Simulation summary

β-gallium oxide (C2/m, No. 12), (V_Ga–Hf_Ga) defect complex, on the Ga site with 4 O neighbours at a mean 1.84 Å and the Ga site with 4 O neighbours at a mean 1.84 Å, net spin 1 μB at charge -1 and 0 μB at charge -2, in a metastable form at charge -1; DFT-HSE06 (remark: it has rearranged away from the named sites; one charge is never the lowest (negative U); the host also self-traps holes; such energies were too low in their lab check); vertical emission energy for radiative hole capture at charge state -2: 0.40 eV; vertical absorption energy for exciting a valence band electron to the defect at charge -1: 2.84 eV
TiN(111)/o-Hf0.5Zr0.5O2/TiN(111) capacitor with 5.6 excess O atoms/nm², Hf atom (bonded to 5 O at 2.03 to 2.17 Å and 1 F at 2.15 Å; bonded to the added F; 3.0 Å into the orthorhombic Hf0.5Zr0.5O2 from the electrode's outer plane that the polarization points towards) at interstitial F (2.4 Å into the orthorhombic Hf0.5Zr0.5O2 from the electrode's outer plane that the polarization points towards) in a stack; LAK ΔSCF on r²SCAN geometries (remark: atoms' shifts narrowly missed their lab check; one small model of the interface; the oxide has a head-to-head domain wall; without the defect, a final state screened by an electron from the metal, up to 1 eV under the poorly screened one; a final state screened by an electron from the metal, up to 1 eV under the poorly screened one; the frozen core made Hf's shifts 21% too large in test molecules); Hf 4f binding energy shift with respect to the same atom without the defect: 0.01 eV
non-crystalline CaMgSi2O6, one H2 molecule, at one cell's bottleneck, in a ring of 4 Ca, 1 Mg, 1 Si and 6 O atoms, centred 1.93 Å from the nearest atom of the undisturbed glass, closest contact H to O 2.01 Å; rev-vdW-DF2 on r²SCAN+rVV10 geometries (remark: not checked against measurements; a learned potential made the glass); permeation barrier (highest point on the lowest-barrier path through the glass, relative to the free gas): 0.83 eV; overall diffusion barrier along the optimal minimum-energy path (MEP) through the glass, referenced to the lowest-energy site: 0.82 eV
rutile SnO2 (P42/mnm), C on O's site, charge -1, 1 unpaired electron, no free-carrier scattering, 1e20 defects/cm³, averaged over directions; HSE06 (partly with r²SCAN force constants) + T-matrix and Boltzmann transport (remark: the same calculation in r2SCAN missed its lab check on dopants that give free carriers; the defect's scattering is probably a little low; leaves out scattering by the defect's spin or reorientation); lattice thermal conductivity κ_L at 200 K: 70.0 W/(m·K); lattice thermal conductivity κ_L at 400 K: 31.3 W/(m·K); lattice thermal conductivity κ_L at 600 K: 20.1 W/(m·K)